DFT results

According to GGA-PBEsol, Ca2CuN2 (I4/mmm) has a density of states within about 0.4 eV of the Fermi level of 0.591 states/eV per atom.
According to HISS, a (100)-oriented surface of In2Ga2BAs5 (I-4m2, #119) (7.9 Å film) has a calculated band gap of 1.0 eV.
At the r²SCAN level, a neutral Al vacancy (site 4 of 5) in Ba2Al7Ge (P-4m2) (40-atom cell) shows a mean outward shift of the defect site's first shell of neighbours of -0.127 Å and a largest shift of a host atom of 0.218 Å.
According to HSE06, In3Ga5As8 (Fmm2, #42) has a calculated widest gap near the Fermi level of 0.844 eV and a calculated gap between filled and empty levels of 0.844 eV.
At the optB88-vdW level, a (010)-oriented surface of Mg2Y3Au3Zn (Amm2, #38) (13.0 Å film) (remark: doubtful: it includes the strain energy of another functional's geometry) shows a surface energy of 1.6 J/m².
At the SevenNet-0 (machine-learned potential) level, Mg2Pd3Sn3 (P63/mcm, #193) shows a formation energy of -0.5 eV per atom.
According to r2SCAN+D3(BJ)-ATM, Si replacing O in cubic Sc2O3 (1 in 24) has a substitution energy of 9.7 eV.
According to vdW-DF3-opt2, a (110)-oriented surface of MgPd2Cu (Fm-3m, #225) (10.7 Å film) (remark: doubtful: it includes the strain energy of another functional's geometry) has a surface energy of 1.5 J/m².
At the HSE06 level, a (001)-oriented surface of Sr5Se4Te (I4/m, #87) (9.4 Å film) shows an electron affinity of 1.9 eV.
At the PET-MAD-S 1.6 (machine-learned potential) level, Fr2KAlCl6 (Fm-3m) shows a shear modulus (Hill average) of 11.76 GPa, a Young's modulus (Hill average) of 30.09 GPa, an elastic constant C11 of 46.82 GPa, an elastic constant C12 of 10.69 GPa, an elastic constant C44 of 8.76 GPa and a Poisson's ratio (Hill average) of 0.279.
At the GGA-PBEsol level, a neutral C vacancy (site 2 of 3) in NbSi4C5 (I-4m2) (50-atom cell, from the pure elements) (remark: doubtful: the cell isn't fully relaxed) shows a formation energy of 3.9 eV.
According to MS-B86bl, CaLaRh4In2 (P-6m2, #187) has a density of states within about 0.4 eV of the Fermi level of 0.716 states/eV per atom.
At the r2SCAN+rVV10 level, PbBi2S4 (R-3m) shows a formation energy of -0.6 eV per atom.
According to GGA-PBEsol, BaAg2BiAs (P4/nmm) (remark: doubtful) has a density of states within about 0.2 eV of the Fermi level of 0.321 states/eV per atom.
At the r²SCAN level, CaCo2SiP (I4mm, #107) shows a density of states within about 0.2 eV of the Fermi level of 0.535 states/eV per atom.
According to WC, a (110)-oriented surface of Pt4NiAu (P4/mmm, #123) (7.8 Å film) has a calculated band gap of 0.0 eV.